| formula | symmetry | system | theory | result | experiment |
|---|---|---|---|---|---|
| SrNb2Se4 | Pbcm | (010) surface | r2SCAN | IP 1.47 eV | - |
| Ni2CuZn4 | I4/mmm | - | r2SCAN | modulus of elasticity in shear 41 GPa; Young's modulus 112 GPa | - |
| LiCuCdSiSe2S2 | Pc | - | r²SCAN+rVV10 | bulk modulus B 58 GPa | - |
| Co3Ni2Pt | C2 | - | r2SCAN | magnetic moment per atom 1.25 μB per atom | - |
| MgAl6Si4C9 | P21/c | - | HSEsol | theoretical min. direct gap 2.11 eV; volumetric mass density 3.13 g/cm3; energy above the convex hull of competing phases 28 meV atom⁻¹ | - |
| Tl2ZnCl4 | Pnma | - | derived from HSE06, and from the study of self-trapping (r²SCAN+rVV10, with the carrier's self-interaction removed) | theoretical band gap E_g less the depth of the STH state 2.84 eV | - |
| Hf2RhPdSnAs | R3m | (11-20) surface | r2SCAN | surface energy γ 1.79 J m-2 | - |
| KU2Pt4 | Immm | - | r2SCAN | largest local moment 2.07 μ_B; spontaneous magnetization 0.00 T; magnitude of the spin polarisation of the Fermi-level density of states 0.00 %; E(lowest non-FM order) − E(FM) -48 meV per magnetic atom | - |
| ScTaGe | P-62m | (11-21) surface | r2SCAN | surface energy γ 1.81 J m-2 | - |
| La4CuGaAs2F2 | C2/m | - | r2SCAN | volumetric mass density 6.17 g/cm3; energy above the convex hull of competing phases 30 meV atom⁻¹; energy of cohesion 5.06 eV/atom; density of states at the Fermi level 0.29 per eV per atom | - |
| Cs4MgO3 | P-1 | - | r²SCAN+rVV10 | formation energy -1.61 eV/atom | - |
| K16Ti15OsS40 | P1 | - | r²SCANh | magnetic moment per atom 0.00 μB per atom | - |
| MnCoSi4 | P4/mmm | - | r2SCAN | largest local moment 0.45 μ_B; spontaneous magnetization 0.00 T; magnitude of the spin polarisation of the Fermi-level density of states 0.00 %; E(lowest non-FM order) − E(FM) -5 meV per magnetic atom | - |
| CuBSe2 | P21/c | - | HSE06+D3 | V/N 17.6 Å³/atom | - |
| CdAl2Te4 | Pc | - | r²SCAN+rVV10 | V/N 32.3 Å³/atom | - |
| Ti2Ta3Au2 | I4/mmm | (001) surface | r2SCAN | r2SCAN energy change on adsorption of H2O without dissociation -0.31 eV | - |
| NaLuSiO4 | Pnma | - | HSE06 | theoretical min. direct gap 6.14 eV; theoretical energy gap including spin-orbit interaction 6.09 eV; volumetric mass density 5.40 g/cm3; energy above the convex hull of competing phases -28 meV atom⁻¹ | - |
| ScRu2Al2 | I4/mmm | (001) surface | learned potential, on a structure that it relaxed and DFT didn't | ML-potential ΔE_ads(CO) on the ML-relaxed, not DFT-relaxed, structure -0.71 eV | - |
| Ba3Ge4Te | R3c | - | r²SCAN+rVV10 | V/N 34.6 Å³/atom | - |
| YOBr | P4/nmm | - | PBE0 | theoretical energy gap 6.67 eV | - |
| Mo2CCl2 | P-3m1 | - | r²SCAN+rVV10 | bulk modulus B 67 GPa | - |
| CsRbSnTeS2 | C2/m | - | r²SCAN+rVV10 | magnetic moment per atom 0.00 μB per atom | - |
| CrB | Cmcm | (131) surface | r2SCAN | workfunction 4.20 eV | CrB (Cmcm): work function = 3.03 eV (298 K) |
| NaLiGd2Mg2Si2O8F4 | I41/acd | - | r2SCAN | modulus of elasticity in shear 69 GPa; Young's modulus 173 GPa | - |
| KIr4GaAl2Ge | P4/nmm | (001) surface | r²SCAN+rVV10 | workfunction 2.17 eV | - |
| tetragonal SrHfO3 | I4/mcm | (110) surface | r2SCAN | surface energy γ 1.29 J m-2 | - |
| TaCoB3 | Cmcm | - | r2SCAN | magnetic moment per atom 0.00 μB per atom | - |
| Pt8Cu | I4/mmm | (100) surface | r2SCAN | surface energy γ 1.99 J m-2 | - |
| Pb5O8 | C2/m | - | r²SCANh | magnetic moment per atom 0.00 μB per atom | - |
| NaNi2Al2Ge2SbO12 | P-1 | - | r²SCAN+U | bulk modulus B 69 GPa | - |
| Mg4Se3S | P-43m | start: r²SCAN | GW (G0W0@r²SCAN) | theoretical energy gap 4.77 eV | - |
| Co2Ni3Be4Si2 | Immm | - | r2SCAN | formation energy -0.40 eV/atom | - |